Task: estimate the r2SCAN-L result for Ba2CaB2Se3S3 (P1) (remark: doubtful: it includes the strain energy of another functional's geometry).
Answer: mixing energy relative to Ba2CaB2S6 and Ba2CaB2Se6 in the C2/m structure 4.067 meV per atom